- bixbyite diindium trioxide, Sn$_\text{In}$–Zn$_\text{In}$, charge +1, spin 1/2, on the In site with 6 O at a mean 2.19 Å and the In site with 6 O at a mean 2.19 Å, about C1 symmetry, nucleus: In with 6 O at 2.12 to 2.26 Å, 2.26 Å from the atom with the most spin: PBEsol on HSE06 geometries (remark: a lower, rearranged state exists) NQCC of ¹¹⁵In 139 MHz, Voronoi spin population of the atom -0.005 electrons